[DFT-r2SCAN] Ni5InSi (P4/mmm): real part of the dielectric function at 633 nm = -8.8, imaginary part of the dielectric constant at a wavelength of 633 nm = 17
[DFT-r2SCAN] orthorhombic La2AgAu3 (Imm2): real part of the dielectric function at 633 nm = -3.5, imaginary part of the dielectric constant at a wavelength of 633 nm = 13
[DFT-r2SCAN] tetragonal Ca2InSbN (P4/mmm): real part of the dielectric function at 633 nm = 15, imaginary part of the dielectric constant at a wavelength of 633 nm = 11
[DFT-r2SCAN] NdAuPb (P63/mmc): real part of the dielectric function at 633 nm = -2.8, imaginary part of the dielectric constant at a wavelength of 633 nm = 18
[DFT-r2SCAN] BaGaSi (P63/mmc): real part of the dielectric function at 633 nm = 12, imaginary part of the dielectric constant at a wavelength of 633 nm = 11
[DFT-r2SCAN] tetragonal Sr2MgPt3As4 (P-4m2): real part of the dielectric function at 633 nm = -1.7, imaginary part of the dielectric constant at a wavelength of 633 nm = 7.2
[DFT-r2SCAN] PrIrGe2 (Immm): real part of the dielectric function at 633 nm = 6.3, imaginary part of the dielectric constant at a wavelength of 633 nm = 16
[r2SCAN+rVV10] La6As2PSe3 (C2/m): real part of the dielectric function at 633 nm = 5.2, imaginary part of the dielectric constant at a wavelength of 633 nm = 1.1